Computed values

Task: estimate the r2SCAN+rVV10+SOC result for a bismuth dopant on a titanium site (site 2 of 2) in Se8 Sn1 Ta1 Ti2 (space group No. 156) (doped with 25% bismuth).
Answer: density of states within about 0.4 eV of the Fermi level 0.362 states/eV per atom

Task: estimate the r²SCAN result for Cl substituting for S in CdHg2ZnS4 (space group I-42m) (1 in 16).
Answer: lattice constant a 5.822 Å, lattice constant c 11.60 Å, mean distance from the doped site to its 4 nearest neighbours 2.796 Å and change in volume per atom 2.113 %

Q: What does GGA-PBEsol give for a neutral magnesium-site vacancy in Ca2 Ga1 Mg3 (space group No. 166) (relative to the pure elements, supercell of 24 atoms)?
A: The formation energy is 0.99 eV.

Q: What does HSE12s give for Al3 Cu1 Ge2 In1 Mg2 (space group No. 38)?
A: The density of states within about 0.4 eV of the Fermi level is 0.283 states/eV per atom and the energy of mixing from Mg3CuAl3Ge2 and In3CuAl3Ge2 in the P-62m structure is 16.62 meV/atom.

Q: What does HSE give for Al1 Mg2 Na1 Se4 (space group No. 121)?
A: The theoretical band gap is 3.57 eV.

Q: What does HSE give for the (101) surface plane of Al5 Co2 Ni2 Pt1 (space group No. 123) (d_slab = 5.5 Å)?
A: The density of states within about 0.2 eV of the Fermi level is 0.236 states/eV per atom, the spin polarisation near the Fermi level is -7.30 % and the largest spin moment on one atom is 1.849 μB.

Task: estimate the GGA-PBEsol result for As2 Bi1 Pd12 Sn1 (space group No. 10).
Answer: density 11.67 g/cm³, mean distance to the nearest neighbour 2.616 Å, lattice constant a 7.669 Å, lattice constant b 4.469 Å, lattice constant c 7.728 Å and β of the conventional cell 109.5 °

Q: What does r2SCAN+D4 give for Ag1 Li2 P1 Se4 (space group No. 121)?
A: The formation energy is -0.64 eV per atom.

Q: What does r²SCAN give for Ga2 In4 P5 Sb1 (space group No. 5)?
A: The electron effective mass is 0.07 electron masses.

Q: What does r²SCAN give for the (100) surface of BaMnIrAs2 (space group I-4m2) (3.9 Å film) (remark: not the ground state)?
A: The mean distance to the nearest neighbour is 2.580 Å, the distance between the film's outermost nuclei is 4.835 Å and the shortest distance between two atoms is 2.338 Å.

Task: estimate the SevenNet-l3i5 (machine-learned potential) result for the (100) surface of NbWGe2Si2 (space group C2/m) (12.2 Å film).
Answer: surface energy 0.97 J/m²

Task: estimate the GGA-PBEsol result for a neutral arsenic-on-phosphorus antisite in Al2 As1 P1 (space group No. 115) (32 atoms per supercell).
Answer: theoretical widest gap near the Fermi level 1.128 eV and theoretical gap between filled and empty levels 1.128 eV

Q: What does r²SCAN give for a neutral platinum-site vacancy in Co1 Pt1 Zn2 (space group No. 123) (32 atoms per supercell)?
A: The mean outward shift of the defect site's first shell of neighbours is -0.034 Å and the largest shift of a host atom is 0.057 Å.

Q: What does GGA-PBEsol give for the (112̄0) surface plane of K1 S2 Sc1 (space group No. 166) (d_slab = 9.5 Å)?
A: The theoretical band gap is 1.58 eV.

Q: What does r2SCAN+D3(BJ) give for a sheet of In5GaTeSe5 (space group Cm) (1 layer)?
A: The theoretical smallest direct gap is 1.775 eV.

Q: What does r2SCAN+SOC give for a neutral palladium-on-platinum antisite (7-fold site) in Ca2 Pd1 Pt8 Sr1 (space group No. 12) (relative to the pure elements, supercell of 36 atoms) (remark: doubtful: it includes the strain energy of another functional's geometry)?
A: The formation energy is 0.34 eV.

Q: What does vdW-DF3-opt2 give for the (110) surface of Rh5Cu (space group C2/m) (10.2 Å film) (remark: doubtful: it includes the strain energy of another functional's geometry)?
A: The surface energy is 2.78 J/m².

Task: estimate the HSE result for Ag2 Be1 S4 Sn1 (space group No. 82).
Answer: theoretical band gap 2.14 eV

Task: estimate the r²SCAN result for a neutral Ga interstitial in In3GaN4 (space group I-42m) (32-atom cell, from the pure elements).
Answer: formation energy 5.61 eV

Q: What does GGA-PBEsol give for Pb substituting for Sb in CoZnSb (space group F-43m) (1 in 8)?
A: The substitution energy is 1.06 eV.

Q: What does r2SCAN+rVV10 give for Mn1 Ni1 S2 Se2 (space group No. 8) (remark: doubtful: it includes the strain energy of another functional's geometry)?
A: The formation energy is -0.53 eV per atom.

Q: What does HSE give for a neutral thallium-site vacancy in F6 Ga1 Li1 Tl2 (space group No. 164) (30 atoms per supercell)?
A: The mean outward shift of the defect site's first shell of neighbours is 0.151 Å and the largest shift of a host atom is 0.667 Å.

Q: What does PBEsol+DMFT give for a nitrogen dopant on an oxygen site in modified-fluorite RuO₂ (1 of 32 replaced) (remark: doubtful: the run may have ended in a false, metastable or unconverged electronic or spin state)?
A: The largest lasting moment of a d shell in the paramagnet is 0.990 μB and the largest instantaneous moment of a d shell is 1.889 μB.

Task: estimate the GGA-PBEsol result for Ca2 Cu1 Pd2 (space group No. 71).
Answer: density of states within about 0.4 eV of the Fermi level 0.367 states/eV per atom